Calculated properties

When Ti3PdSr4O12 [P-1, No. 2] is calculated with r²SCAN (remark: without LO-TO splitting), the highest optical phonon frequency at Γ is 822 cm⁻¹.